DFT results

NiPS (P2_13) by r²SCAN → one-dimensional rms displacement of Ni atoms at 298 K 0.068 Å, one-dimensional rms displacement of P atoms at 298 K 0.070 Å, one-dimensional rms displacement of S atoms at 298 K 0.070 Å
Ca2AgWO6 (P2_1/c) by r²SCAN (remark: has imaginary modes; without LO-TO splitting) → highest Γ-point phonon frequency 792 cm⁻¹
Sr7Zr(BO3)6 (R-3), at 300 K by r²SCAN → frequency at 50% cumulative lattice thermal conductivity for 100 nm grains 46 cm⁻¹, frequency at 90% cumulative lattice thermal conductivity for 100 nm grains 194 cm⁻¹
SrCaAgBi (F-43m), at 300 K by r2SCAN+rVV10 → 100 × F_cubic/F_harmonic at classical thermal displacements 24, four-phonon scattering as a percentage of all scattering of heat-carrying phonons 18, tunnelling contribution as a percentage of thermal conductivity 9
Sr2GeO4 (Pna2_1) by r²SCAN → strongest infrared line wavenumber 706 cm⁻¹, integrated intensity of the strongest infrared absorption band 448 km/mol, total integrated IR intensity 3788 km/mol, highest longitudinal-optic (LO) polar mode frequency 819 cm⁻¹
CuIn4AlSe8 (P-42m) by r2SCAN+rVV10 → 298 K rms displacement ⟨u_c²⟩^(1/2) of selenium atoms 0.110 Å, √⟨u_⊥c²⟩ of Se at 298 K 0.120 Å
ZnO2 (Pa-3) by r²SCAN → strongest infrared line wavenumber 263 cm⁻¹, integrated intensity of the strongest infrared absorption band 602 km/mol, total integrated IR intensity 760 km/mol, highest longitudinal-optic (LO) polar mode frequency 457 cm⁻¹
Sr4CaS5 (I4/mmm), holes by HSE06 with spin–orbit coupling → peak thermoelectric power factor per relaxation time at 300 K 7.5 ×10¹⁰ W/(m K² s), peak thermoelectric power factor per relaxation time at 600 K 24 ×10¹⁰ W/(m K² s), peak thermoelectric power factor per relaxation time at 900 K 45 ×10¹⁰ W/(m K² s)
RhGe4 (P3_121) by r²SCAN → superconducting transition temperature for μ* = 0.10 3.3 K, superconducting transition temperature for μ* = 0.16 1.4 K
Al2GeSe (I-42d) by r²SCAN → mean Al on-site force constant 137 N/m, mean Ge on-site force constant 182 N/m, mean Se on-site force constant 116 N/m
AgCuCdGeSe4 (I-4) by r2SCAN+rVV10 → percent expansion of the a axis for 1% volume expansion 0.28, % change in c per 1% change in cell volume 0.43
Sm2O2Se (P-3m1) by r²SCAN → minimum samarium–oxygen bond distance d_min 2.33 Å, minimum samarium–selenium bond distance d_min 3.03 Å